Calculated properties

a mean-field microkinetic model on r2SCAN+rVV10//rev-vdW-DF2 (worse than guessing on published processes) gives thermal ALD of Cu on Cu(111) from Cu(acac)2, then O2, then H2 (doses: 10 Pa for 2 s then 100 Pa for 10 s then 100 Pa for 10 s, with 5 s purges, acac: acetylacetonate) (remark: this model missed its lab check; the precursor already loosens a ligand as it lands; the model has no sink for the precursor's carbon, so any that stays limits growth; saturation is unsure, as dense layers rebuild the surface; self-limited growth, with solid C favoured) a net number of Cu atoms deposited per unit area per cycle at 100 °C of 0.30 atoms/nm².